First-principles data

V3Co6ZnGa2 (Immm) by PBEsol => ΔE$_{mix}$ vs. Fm$\bar{3}$m VCo$_2$Ga and Fm$\bar{3}$m VCo$_2$Zn -1.097 meV per atom, Poisson's ratio (Hill) 0.322, polycrystalline P-wave velocity 6.312 km/s, polycrystalline shear wave velocity 3.235 km/s, elastic Debye temperature θ$_D$ 479.4 K